First-principles data

α-quartz silicon dioxide (P3₂21), gallium dopant on a silicon site paired with interstitial sodium (Ga_Si–Naᵢ), charge +1, spin 1/2, about C1 symmetry | r²SCAN on HSE06 geometries (remark: HSE06, which gave the structure, may spread the hole too far) | total gallium spin population: -0.01 electrons | total sodium spin population: 0.00 electrons | total oxygen spin population: 1.03 electrons | total silicon spin population: -0.02 electrons
zinc blende gallium(III) phosphide (F4̄3m), silicon dopant on a gallium site paired with a vacancy on the phosphorus sublattice (SiGa–VP), charge -1, spin 1/2, about C1 symmetry | r²SCAN on HSE06 geometries (remark: a lower, rearranged state exists) | total gallium spin population: 0.57 electrons | total phosphorus spin population: 0.38 electrons | total silicon spin population: 0.05 electrons
monoclinic gallia, oxygen divacancy (VO–VO), charge +1, spin 1/2, on the O site with 3 Ga at a mean 1.91 Å and the O site with 3 Ga at a mean 1.87 Å, about C1 symmetry | PBEsol on HSE06 geometries (remark: this charge is never the stable one) | total gallium spin population: 0.65 electrons | total oxygen spin population: 0.35 electrons
wurtzite gallium(III) nitride, ruthenium dopant on a gallium site (RuGa), charge -1, spin 2, about Cs symmetry | DD-PBE0 on HSE06 geometries (remark: the ground state is unsure) | total gallium spin population: 0.20 electrons | total nitrogen spin population: 0.80 electrons | total ruthenium spin population: 3.00 electrons
zinc blende GeSi, gallium dopant on a silicon site paired with interstitial hydrogen (Ga_Si–Hᵢ), an ordered alloy, charge -1, spin 1/2, about Cs symmetry | HSE (remark: this charge is never the stable one; probably depends on the cell's size) | total gallium spin population: 0.01 electrons | total germanium spin population: 0.38 electrons | total hydrogen spin population: 0.05 electrons | total silicon spin population: 0.56 electrons
HfZrO₄ (HZO) (Pc), gallium dopant on a hafnium site paired with a scandium dopant on a hafnium site (GaHf–ScHf), polar orthorhombic phase, Hf and Zr in alternate (001) planes, charge -1, spin 1/2, about C1 symmetry | HSE (remark: this charge is never the stable one) | total gallium spin population: -0.01 electrons | total hafnium spin population: 0.00 electrons | total oxygen spin population: 1.03 electrons | total scandium spin population: -0.01 electrons | total zirconium spin population: -0.01 electrons
B1 magnesia, gallium dopant on a magnesium site paired with a vacancy on the oxygen sublattice (GaMg–VO), charge 0, spin 1/2, about C4v symmetry | DD-PBE0 on HSE06 geometries | total gallium spin population: 0.24 electrons | total magnesium spin population: 0.42 electrons | total oxygen spin population: 0.34 electrons
rutile SnO2 (P42/mnm), Ga on Sn's site next to N on O's site, charge -1, spin 1/2, about C2v symmetry | DD-PBE0 on HSE06 geometries | total gallium spin population: -0.01 electrons | total nitrogen spin population: 0.94 electrons | total oxygen spin population: 0.08 electrons | total tin spin population: -0.01 electrons